First-principles data

CuAsO4 in C2/c by r2SCAN0 → r2SCAN0 band gap 3.73 eV